Within r2SCAN+rVV10, Ta2Ni3Ge (tantalum nickel germanide) (space group P6_3/mmc) (partner: sapphire(0001)) is found to have a work of adhesion to sapphire(0001) by r2SCAN+rVV10 of 2.45 J/m² and a wetting ratio with sapphire(0001) by r2SCAN+rVV10 of 0.45. Within r2SCAN+rVV10 with HSE06 band edges, the potassium fluoride (100)/RbNdS2 (0001) heterointerface, coincidence cell 2 (remark: 4f levels left out) is found to have a valence offset (film less substrate) of -4.63 eV and a conduction offset (film less substrate) of 0.690 eV. the magnesium metagermanate (110)/indium germanate (010) interface was studied in r2SCAN+rVV10, where its work of separation equals 1.14 J/m², its shortest distance across equals 2.06 Å and its interface dipole equals -0.422 eV. Within r2SCAN+rVV10 with HSE06 band edges, the lithium bromide (100)/magnesium scandium sulfide (100) heterointerface is found to have a valence offset (film less substrate) of -0.131 eV and a conduction offset (film less substrate) of 3.39 eV.